Simulation summary

DFT-PBE run on zinc-blende GaAs (F-43m), -2% biaxial strain in the (001) plane finished: lowest optical phonon frequency at Γ (imaginary shown as negative) = 263.9 cm-1